cadmium bromide Cd2Br3 (space group P-3m1, no. 164) by r2SCAN => ε∞ (r2SCAN) 4.17
ScMoRu2 (space group Fm-3m) by r2SCAN+rVV10 => enthalpy of formation -0.2 eV atom⁻¹
Cs2F (space group P-3m1) by vdW-DF3-opt2 => crystallographic density Dx 3.42 g/cm^3, DOS(EF) 0.436 per eV per atom
Si: silicon with 1 B added and 3 Si removed, in charge state −1, structure 615006 by PBEsol => energy relative to the initial configuration -0.96 eV
Si(111) surface with 2/3 ML H and 1/3 ML SH at a strain of −2% by HSE06 => ionization energy 5.07 eV, E_vac − E_CBM 4.16 eV
potassium thallium uranium oxide KTl3UO5 (space group P2_1/m, no. 11) by HSE06 => calculated smallest direct gap 2.97 eV
Ta4SiTe4 (space group Ibam, no. 72) by r2SCAN => crystallographic density Dx 8.29 g/cm^3, decomposition energy ΔEd (compound minus competing phases) -101 meV per atom, cohesive energy 5.66 eV atom⁻¹, DOS(EF) 0.08 per eV per atom
Σ5(210) grain boundary in aluminum with co-segregated copper and nickel by PBE => grain boundary formation energy -0.171 J/m^2, work of separation per unit area 2.03 J/m^2, segregation energy of the least favorably bound solute -0.703 eV, grain boundary excess volume per unit area 0.788 Å